Computed values

DFT-LDA predicts that SrAg2Pt intermetallic (space group Cmcm) has a cell volume per atom of 20.6 Å^3/atom.
PET-OMat-S (machine-learned potential) predicts that Co3Ni7 intermetallic (space group Amm2) has an incompressibility of 189 GPa.
r²SCAN predicts that NbMn8Fe3 intermetallic (space group P3m1) (remark: doubtful: it relaxed to a cell whose proportions differ from the given one's by over 8%) has a total magnetic moment per atom of 1.66 Bohr magnetons per atom.
rMGGAC gives Zr2Pd2InP (zirconium palladium indium phosphide) (space group I-42d) a threshold energy for strong absorption (10 per micrometer) of 1.188 eV, a R at 589 nm of 49.20 %, an index of refraction at 589 nm of 4.587, an optical constant k at λ = 589 nm of 2.213, an index of refraction at 193 nm of 1.834 and an optical constant k at λ = 193 nm of 2.276.